Calculated properties

Task: estimate the r²SCAN+U and HSE06 result for barium lanthanum chromium oxide (BaLaCrO4) (space group I4mm, tetragonal).
Answer: static εr 24.1

Q: What does r²SCAN give for Na2HPO3 (space group P21/c, monoclinic)?
A: The static εr is 5.5.

Q: What does r²SCAN and r²SCAN+rVV10 give for PbFCl-type CaHBr?
A: The static εr is 8.0.

Q: What does r²SCAN give for SrHfGe2O7 (space group C2, monoclinic)?
A: The static εr is 12.1.

Task: estimate the r²SCAN result for gallium aluminum nitride (GaAlN2) (space group P3m1, trigonal).
Answer: static εr 9.0

Task: estimate the r²SCAN+U+rVV10 and HSE06 result for chromium oxide (Cr3O8) (space group C2/m, monoclinic).
Answer: static εr 22.7

Task: estimate the PBEsol+U result for lanthanum vanadium oxide (La5V2O12) (space group C2, monoclinic).
Answer: static εr 22.6

Q: What does r²SCAN and r²SCAN+rVV10 give for magnesium aluminum sulfide (MgAl2S4) (space group R-3m, rhombohedral)?
A: The static εr is 7.7.

Q: What does r²SCAN give for CdSiP2 chalcopyrite?
A: The static εr is 12.1.

Q: What does r²SCAN give for barium indium oxide (Ba2In2O5) (space group C2/m, monoclinic)?
A: The static εr is 15.1.

Task: estimate the r²SCAN result for TeO2 (space group Ima2, orthorhombic).
Answer: static εr 16.3
In the lab, TeO2 (P41212) shows a static permittivity of 23.4 (single crystal, 298 K).

Q: What does r²SCAN and HSE06 give for lanthanum gadolinium oxide (La13Gd3O24) (space group C2, monoclinic)?
A: The static εr is 16.8.